Simulation summary

At the HSE06 (relaxed in HSE06) level, an O vacancy in amorphous Ga2O3 (180-atom sample no. 7) (remark: a learned potential made the glass; not checked against measurements; corrected for the glass's own relaxation) shows a long-range migration barrier from the deepest site (charge +2) of 1.63 eV.
At the HSE06 (relaxed in HSE06) level, hydrogen interstitial (H_i) in amorphous Ga-Zn oxide with Ga:Zn = 2:1 (168-atom sample no. 6) (remark: a learned potential made the glass; the activation energy is too high, to judge by measurements; the highest saddle's energy is only estimated) shows a long-range migration barrier from the deepest site (charge +1) of 1.39 eV.